Simulation summary

tetragonal CsAuI3 [I4/mmm] by GGA-PBE => calculated Eg 0.8 eV [lab value: band gap = 1.31 eV]